DFT (r2SCAN) gives a Zn substitutional on Pd (ZnPd) (site 4 of 5) in tetragonal Sc$_{3}$Pd$_{12}$In in P4/mmm, No. 123 (8.33% Zn) a density of states within about 0.4 eV of the Fermi level of 0.362 states/eV per atom.
hybrid DFT (HSE06) predicts that tetragonal W$_{2}$Al$_{5}$ in P4/mbm, No. 127 has a density of states within about 0.4 eV of the Fermi level of 0.351 states/eV per atom.
r²SCAN+D3(BJ)-ATM gives orthorhombic SrMo$_{15}$ in Cmmm, No. 65 (middle pair) a density of states within about 0.4 eV of the Fermi level of 0.639 states/eV per atom.
DFT-PBEsol gives a Ga substitutional on Ni (GaNi) in L12 PtNi$_{3}$ (1 in 24) a density of states within about 0.4 eV of the Fermi level of 1.475 states/eV per atom, a spin polarisation near the Fermi level of -47.47 %, a net spin moment of the cell of 16.89 μB and a largest spin moment on one atom of 0.688 μB.
vdW-DF3-opt2 predicts that an Al substitutional on Pd (AlPd) (11-fold site) in hexagonal Pd$_{2}$Si in P$\bar{6}$2m, No. 189 (5.56% Al) has a density of states within about 0.4 eV of the Fermi level of 0.206 states/eV per atom.
hybrid DFT (HSE06) predicts that Si substituting for Ga in HfGaAl in P4/nmm (1 in 8) has a density of states within about 0.4 eV of the Fermi level of 0.338 states/eV per atom.
rMS-RPBEl gives a Te substitutional on Ta (TeTa) in 2H-TaSe$_{2}$ in P6$_{3}$/mmc, No. 194 (1 in 8) (remark: doubtful: the cells may differ in a second way, such as a distortion that only some of them made, so their differences needn't come from the stated change) a density of states within about 0.4 eV of the Fermi level of 0.538 states/eV per atom.
v2-sregTM gives a Mn substitutional on Pt (MnPt) (site 1 of 4) in beta-NbPt$_{3}$ (4.17% Mn) a density of states within about 0.4 eV of the Fermi level of 0.527 states/eV per atom, a spin polarisation near the Fermi level of -8.49 %, a net spin moment of the cell of 3.424 μB and a largest spin moment on one atom of 3.450 μB.
DFT (r2SCAN) gives a Zn substitutional on Ga (ZnGa) in tetragonal Ca$_{5}$InGa$_{2}$ in I4/mcm, No. 140 (12.5% Zn) a density of states within about 0.4 eV of the Fermi level of 0.737 states/eV per atom.
optB88-vdW predicts that trigonal Sr$_{3}$Mn$_{2}$FeO$_{9}$ in P3m1, No. 156 has a density of states within about 0.4 eV of the Fermi level of 0.294 states/eV per atom, a spin polarisation near the Fermi level of 20.17 % and a largest spin moment on one atom of 2.808 μB.
hybrid DFT (HSE06) predicts that a P substitutional on S (PS) (site 2 of 2) in orthorhombic Y$_{4}$AlS$_{3}$ in Cmmm, No. 65 (1 in 12) has a density of states within about 0.4 eV of the Fermi level of 0.270 states/eV per atom.
hybrid DFT (HSE06) gives orthorhombic Co$_{6}$CuAg in Pmm2, No. 25 (remark: doubtful: the cell isn't fully relaxed) a density of states within about 0.4 eV of the Fermi level of 0.375 states/eV per atom, a spin polarisation near the Fermi level of -31.73 %, a largest spin moment on one atom of 2.159 μB and an energy of mixing from Co3Ag and Co3Cu in the Pmmn structure of 44.50 meV/atom.
rev-vdW-DF2 predicts that Ir in I4/mmm has a density of states within about 0.4 eV of the Fermi level of 0.954 states/eV per atom.
v2-sregTM gives monoclinic ZnCdGePbAs$_{4}$ in C2, No. 5 a density of states within about 0.4 eV of the Fermi level of 0.164 states/eV per atom.
r²SCAN+SOC predicts that a Tl substitutional on In (TlIn) in tetragonal ordered BaMg$_{2}$In$_{0.5}$Ga$_{1.5}$ in P$\bar{4}$m2, No. 115 (1 in 4) has a density of states within about 0.4 eV of the Fermi level of 0.590 states/eV per atom.
HISS gives a Zn substitutional on Cu (ZnCu) in orthorhombic PtAgCuAl$_{3}$ in Pmm2, No. 25 (1 in 4) a density of states within about 0.4 eV of the Fermi level of 0.335 states/eV per atom.
DFT-PBEsol predicts that tetragonal La$_{4}$YSe$_{5}$ in I4/mmm, No. 139 has a density of states within about 0.4 eV of the Fermi level of 0.574 states/eV per atom.
rev-vdW-DF2 predicts that Cd substituting for Zn in Ca3Pt7Zn2 in C2/m (1 in 6) has a density of states within about 0.4 eV of the Fermi level of 0.519 states/eV per atom.
WC predicts that a neutral Pd vacancy (next to 3 Cu, 1 Ni and 8 Pd) in Pd6NiCu in C2/m (32-atom cell) has a density of states within about 0.4 eV of the Fermi level of 1.444 states/eV per atom, a spin polarisation near the Fermi level of -31.65 % and a largest spin moment on one atom of 0.976 μB.
hybrid DFT (HSE06) gives oP10-CrB$_{4}$ a density of states within about 0.4 eV of the Fermi level of 0.066 states/eV per atom, a shear modulus (Hill average) of 296.1 GPa, a Young's modulus (Hill average) of 668.4 GPa, a Poisson's ratio (Hill average) of 0.129, a longitudinal speed of sound in a polycrystal of 12.54 km/s and a transverse speed of sound in a polycrystal of 8.187 km/s.
DFT (r2SCAN) predicts that Mg substituting for Bi in Pd6ZnBi in P4/mmm (1 in 4) has a density of states within about 0.4 eV of the Fermi level of 0.705 states/eV per atom.
DFT (r2SCAN) gives a neutral vacancy on the Si sublattice (VSi) (site 3 of 4) in tetragonal ordered W$_{0.75}$Mo$_{0.25}$Si$_{2}$ in P4/mmm, No. 123 (48-atom cell) a density of states within about 0.4 eV of the Fermi level of 0.228 states/eV per atom.
SCAN+rVV10 gives a Pb substitutional on In (PbIn) (site 2 of 2) in trigonal Y$_{9}$In$_{3}$N$_{2}$ in P$\bar{3}$m1, No. 164 (1 in 6) a density of states within about 0.4 eV of the Fermi level of 0.728 states/eV per atom.
rMS-RPBEl gives monoclinic NbW$_{3}$SSe$_{7}$ in Pm, No. 6 a density of states within about 0.4 eV of the Fermi level of 0.342 states/eV per atom.